Calculated properties

Q: What does r²SCAN+rVV10 give for PaHSeCl (R3m, No. 160)?
A: The Pa 6d electron count per atom (filled states) is 2.3, the Pa 5f electron count per atom (filled states) is 1.8, the band center ε_5f − EF of occupied Pa states is -1.74 eV, the H 1s electron count per atom (filled states) is 1.0, the band center ε_1s − EF of occupied H states is -5.16 eV and the Se 4p electron count per atom (filled states) is 4.3.

Task: estimate the DFT (r2SCAN) result for Cu2Zn6Al (C2/m, No. 12).
Answer: Cu 3d electron count per atom (filled states) 9.8, band center ε_3d − EF of occupied Cu states -3.84 eV, Zn 3d electron count per atom (filled states) 10, band center ε_3d − EF of occupied Zn states -7.95 eV, Al 3p electron count per atom (filled states) 2.8 and band center ε_3p − EF of occupied Al states -4.08 eV

Q: What does DFT (r2SCAN) give for ZrFe4Ga (F-43m, No. 216)?
A: The Zr 4d electron count per atom (filled states) is 3.3, the band center ε_4d − EF of occupied Zr states is -2.37 eV, the Fe 3d electron count per atom (filled states) is 6.8, the band center ε_3d − EF of occupied Fe states is -2.34 eV, the Ga 4s electron count per atom (filled states) is 1.3 and the band center ε_4s − EF of occupied Ga states is -7.14 eV.

Task: estimate the DFT (r2SCAN) result for Au4SiBi (Cmcm, No. 63).
Answer: Bi 6p electron count per atom (filled states) 3.1 and band center ε_6p − EF of occupied Bi states -3.36 eV

Task: estimate the DFT (r2SCAN) result for MnNb3S6 (P6_322, No. 182).
Answer: Mn 3d electron count per atom (filled states) 5.3, band center ε_3d − EF of occupied Mn states -3.27 eV, Nb 4d electron count per atom (filled states) 4.1, S 3p electron count per atom (filled states) 4.5 and band center ε_3p − EF of occupied S states -3.82 eV

Q: What does DFT (r2SCAN) give for Ba2LaBiO6 (Fm-3m, No. 225)?
A: The Ba 5p electron count per atom (filled states) is 5.9, the centroid of the occupied Ba 5p PDOS (E_VBM = 0) is -11.29 eV, the La 5d electron count per atom (filled states) is 1.4, the centroid of the occupied La 5d PDOS (E_VBM = 0) is -2.11 eV, the La 4f electron count per atom (filled states) is 0.3 and the centroid of the occupied La 4f PDOS (E_VBM = 0) is -1.11 eV.

Task: estimate the r²SCAN+U result for Fe2O3 (Ia-3).
Answer: Fe 3d electron count per atom (filled states) 5.6, centroid of the occupied Fe 3d PDOS (E_VBM = 0) -5.91 eV, O 2p electron count per atom (filled states) 5.2 and centroid of the occupied O 2p PDOS (E_VBM = 0) -3.18 eV

Task: estimate the DFT (r2SCAN) result for Ag3Au7Zn2 (P2/m).
Answer: Ag 4d electron count per atom (filled states) 9.9, band center ε_4d − EF of occupied Ag states -4.60 eV, Au 5d electron count per atom (filled states) 9.8, band center ε_5d − EF of occupied Au states -4.39 eV, Zn 3d electron count per atom (filled states) 10 and band center ε_3d − EF of occupied Zn states -7.72 eV

Q: What does r²SCAN+U give for Ca2CrSbO6 (P21/c)?
A: The Cr 3d electron count per atom (filled states) is 4.1, the centroid of the occupied Cr 3d PDOS (E_VBM = 0) is -2.35 eV, the Sb 5s electron count per atom (filled states) is 0.6, the centroid of the occupied Sb 5s PDOS (E_VBM = 0) is -8.76 eV, the Sb 5p electron count per atom (filled states) is 1.1 and the centroid of the occupied Sb 5p PDOS (E_VBM = 0) is -5.59 eV.

Q: What does DFT (r2SCAN) give for Pd3CuGa (Cmcm)?
A: The Ga 4p electron count per atom (filled states) is 2.2 and the band center ε_4p − EF of occupied Ga states is -4.20 eV.

Q: What does DFT (r2SCAN) give for Cr2Ir3B5 (Imm2)?
A: The Cr 3d electron count per atom (filled states) is 5.0, the band center ε_3d − EF of occupied Cr states is -2.61 eV, the Ir 5d electron count per atom (filled states) is 7.8, the band center ε_5d − EF of occupied Ir states is -3.92 eV, the B 2p electron count per atom (filled states) is 2.5 and the band center ε_2p − EF of occupied B states is -5.17 eV.

Q: What does DFT (r2SCAN) give for Sc5Mg (P4/mmm, No. 123)?
A: The Sc 3d electron count per atom (filled states) is 1.9 and the band center ε_3d − EF of occupied Sc states is -0.90 eV.

Q: What does DFT (r2SCAN) give for VMoRhIr (Pmmm, No. 47)?
A: The Ir 5d electron count per atom (filled states) is 7.9 and the band center ε_5d − EF of occupied Ir states is -3.45 eV.

Task: estimate the r²SCAN+rVV10 result for Rb2AgTaTe4 (Fddd).
Answer: Te 5s electron count per atom (filled states) 1.8, centroid of the occupied Te 5s PDOS (E_VBM = 0) -10.44 eV, Te 5p electron count per atom (filled states) 4.6 and centroid of the occupied Te 5p PDOS (E_VBM = 0) -1.86 eV

Q: What does DFT (r2SCAN) give for MnRhPdIn (I-4m2, No. 119)?
A: The In 5s electron count per atom (filled states) is 1.2, the band center ε_5s − EF of occupied In states is -6.60 eV, the In 5p electron count per atom (filled states) is 2.3 and the band center ε_5p − EF of occupied In states is -3.73 eV.

Task: estimate the r²SCAN+rVV10 result for FeN2F2 (C2/m, No. 12).
Answer: Fe 3d electron count per atom (filled states) 6.2, centroid of the occupied Fe 3d PDOS (E_VBM = 0) -3.11 eV, N 2p electron count per atom (filled states) 3.0, centroid of the occupied N 2p PDOS (E_VBM = 0) -7.34 eV, F 2p electron count per atom (filled states) 5.7 and centroid of the occupied F 2p PDOS (E_VBM = 0) -6.54 eV

Task: estimate the r²SCAN+rVV10 result for Pt2Te3 (R-3c, No. 167).
Answer: Pt 5d electron count per atom (filled states) 8.8, band center ε_5d − EF of occupied Pt states -3.95 eV, Te 5s electron count per atom (filled states) 1.9, band center ε_5s − EF of occupied Te states -12.10 eV, Te 5p electron count per atom (filled states) 4.1 and band center ε_5p − EF of occupied Te states -4.07 eV

Q: What does DFT (r2SCAN) give for GdCoGe (Pnma, No. 62)?
A: The Gd 5d electron count per atom (filled states) is 2.3, the band center ε_5d − EF of occupied Gd states is -2.47 eV, the Gd 4f electron count per atom (filled states) is 7.0, the band center ε_4f − EF of occupied Gd states is -4.94 eV, the Co 3d electron count per atom (filled states) is 7.8 and the band center ε_3d − EF of occupied Co states is -2.07 eV.

Task: estimate the DFT (r2SCAN) result for CaY2HfAs4 (P2/m, No. 10).
Answer: Y 4d electron count per atom (filled states) 2.0, Hf 5d electron count per atom (filled states) 2.7, As 4s electron count per atom (filled states) 1.6, band center ε_4s − EF of occupied As states -10.44 eV, As 4p electron count per atom (filled states) 4.1 and band center ε_4p − EF of occupied As states -2.34 eV

Q: What does DFT (r2SCAN) give for ScZnAl2 (Ama2, No. 40)?
A: The Sc 3d electron count per atom (filled states) is 2.2, the band center ε_3d − EF of occupied Sc states is -1.88 eV, the Zn 3d electron count per atom (filled states) is 9.9, the band center ε_3d − EF of occupied Zn states is -7.54 eV, the Al 3p electron count per atom (filled states) is 2.5 and the band center ε_3p − EF of occupied Al states is -3.45 eV.

Q: What does r²SCAN+U give for LiCrGe2O6 (P21/c)?
A: The Cr 3d electron count per atom (filled states) is 4.0, the centroid of the occupied Cr 3d PDOS (E_VBM = 0) is -2.11 eV, the Ge 4s electron count per atom (filled states) is 0.5, the centroid of the occupied Ge 4s PDOS (E_VBM = 0) is -8.20 eV, the Ge 4p electron count per atom (filled states) is 1.0 and the centroid of the occupied Ge 4p PDOS (E_VBM = 0) is -5.09 eV.

Task: estimate the DFT (r2SCAN) result for Mg8RuAu2 (Immm, No. 71).
Answer: Ru 4d electron count per atom (filled states) 8.2, band center ε_4d − EF of occupied Ru states -1.50 eV, Au 5d electron count per atom (filled states) 9.8 and band center ε_5d − EF of occupied Au states -5.27 eV

Q: What does DFT (r2SCAN) give for La2ScIn (I4/mmm, No. 139)?
A: The In 5s electron count per atom (filled states) is 1.2, the band center ε_5s − EF of occupied In states is -5.42 eV, the In 5p electron count per atom (filled states) is 2.3 and the band center ε_5p − EF of occupied In states is -1.51 eV.

Task: estimate the DFT (r2SCAN) result for TlSmW2O8 (C2/c, No. 15).
Answer: Tl 6s electron count per atom (filled states) 1.9, centroid of the occupied Tl 6s PDOS (E_VBM = 0) -1.99 eV, Tl 6p electron count per atom (filled states) 0.4, centroid of the occupied Tl 6p PDOS (E_VBM = 0) -2.88 eV, Sm 5d electron count per atom (filled states) 1.1 and centroid of the occupied Sm 5d PDOS (E_VBM = 0) -2.94 eV